Computed values

(101) face of α-cristobalite SiO₂ bearing 2.4 –OSi(CH3)3 and 2.4 –OH groups per square nanometer, band of the antisymmetric C-H stretch of CH3 bonded to Si (10 modes per cell) at the reacting site after the step O-H* + SiMe3(NMe2) → O-SiMe3* + HNMe2, lateral cell size 1.6 nm² / PBEsol (remark: one of several forms of this termination; the product may have lower forms) / mean length of the stretching bonds 1.103 Å